{"formula": "free-standing (111) slab of polar orthorhombic (Pca21) HfO₂ with 2 cation layers", "case": "c-axis polarization, per 45 Å² cell: 1 extra OH⁻ on the positive side, 1 extra H⁺ on the negative side", "xc": "one-shot HSE06 on r2SCAN+rVV10 orbitals and geometries", "remark": "not checked against measurements; sensitive to the arrangement of H; the k-mesh can miss a band edge", "ionisation energy of the positively polarised face [eV]": 7.82, "ionization energy of the negative polar surface [eV]": 7.05, "electron affinity χ of the positively poled surface [eV]": 2.11, "electron affinity of the negative polar surface [eV]": 1.33, "theoretical bandgap energy (counting any surface states) [eV]": 5.71}
{"formula": "m-ZrO₂ (111) slab in vacuum (P21/c, 5 cation layers)", "case": "+3% equibiaxial strain, adsorbate-free", "xc": "one-shot HSE06 on r2SCAN+rVV10 orbitals and geometries", "remark": "not checked against measurements; the k-mesh can miss a band edge", "ionisation potential averaged over the two faces [eV]": 7.77, "mean electron affinity of the two faces [eV]": 2.36, "theoretical bandgap energy (counting any surface states) [eV]": 5.41}